Relaxed structures from a DFT study of the gas-phase oxidative addition Mo(CH2CHCHCH2)2 + H2 → MoH2(CH2CHCHCH2)2

They can include metastable forms and fragments. Learned potentials proposed many of the starting structures.

A free molecule (8 C, 14 H and 1 Mo atoms, singlet), relaxed in ωB97X-D3(BJ):
23
pbc="F F F"
Mo -0.13 -0.004 0.114
C -0.398 1.68 -1.299
H -0.332 2.73 -1.007
H 0.28 1.402 -2.118
C -1.663 1.038 -1.186
H -2.511 1.571 -0.748
C -1.794 -0.354 -1.382
H -2.735 -0.823 -1.085
C -0.664 -1.16 -1.699
H 0.073 -0.798 -2.428
H -0.799 -2.244 -1.706
C 1.555 1.185 0.921
H 1.509 2.264 1.085
H 2.389 0.868 0.28
C 1.114 0.335 1.974
H 0.678 0.764 2.879
C 0.983 -1.058 1.779
H 0.453 -1.63 2.544
C 1.288 -1.655 0.523
H 2.181 -1.332 -0.029
H 1.042 -2.71 0.389
H -1.328 -0.759 0.998
H -1.191 0.689 1.2

An intermediate (8 C, 14 H and 1 Mo atoms, triplet), relaxed in ωB97X-D3(BJ):
23
pbc="F F F"
Mo -0.182 -0.166 0.105
C 1.383 -1.62 0.861
H 1.687 -2.487 0.265
H 1.192 -1.856 1.914
C 1.996 -0.37 0.531
H 2.714 -0.293 -0.289
C 1.554 0.825 1.159
H 1.922 1.78 0.769
C 0.465 0.788 2.066
H 0.046 1.74 2.403
H 0.4 -0.025 2.799
C -1.78 1.374 -0.445
H -1.164 2.197 -0.823
H -2.603 1.687 0.204
C -1.981 0.216 -1.249
H -2.905 -0.36 -1.127
C -0.943 -0.378 -2.002
H -1.121 -1.353 -2.464
C 0.373 0.215 -1.975
H 0.459 1.302 -2.114
H 1.173 -0.345 -2.471
H -1.057 -1.72 0.886
H -1.627 -1.151 0.995
